Computed values

| Compound | System | Theory | Remark | QTAIM charge of the attacked Ta center [e] | Leaving O Bader charge [e] |
|---|---|---|---|---|---|
| amorphous-phase Ta2O5 | reaction Ta-O + HF → Ta-F + H-O of one molecule with one Ta-O bond, at one 2.01 Å bond picked for a low transition state, with the attacked Ta bonded to 5 O, and the leaving O to 3 Ta at angles of 100° and 141° to the bond, before the molecule comes | r2SCAN+rVV10 | a learned potential made the glass | 2.91 | -1.26 |